Calculated properties

## neutral F atom interacting with a neutral Sb atom in vacuum, lowest-lying state found, unrestricted orbitals
scalar-relativistic r2SCAN results
net number of unpaired spins (0.2 Å apart): 0.00
net number of unpaired spins (0.25 Å apart): 0.00
net number of unpaired spins (0.3 Å apart): 0.00
net number of unpaired spins (0.35 Å apart): 0.00
net number of unpaired spins (0.4 Å apart): 0.00
net number of unpaired spins (0.45 Å apart): 0.00